Computed values

1. Mn4FePtCo4 [P4mm, no. 99]: GGA-PBEsol speed of sound (shear waves, polycrystal) 3.092 km s⁻¹, Debye temperature (elastic) 455.6 K
2. GaAsO4 [P21/c, no. 14]: GGA-PBEsol speed of sound (shear waves, polycrystal) 4.409 km s⁻¹, Debye temperature (elastic) 685.4 K
3. TiV2Mo [Immm]: r²SCAN speed of sound (shear waves, polycrystal) 2.905 km s⁻¹, Debye temperature (elastic) 397.3 K
4. Be2Sn2P3Sb [C2, no. 5]: vdW-DF2 speed of sound (shear waves, polycrystal) 3.123 km s⁻¹, Debye temperature (elastic) 358.5 K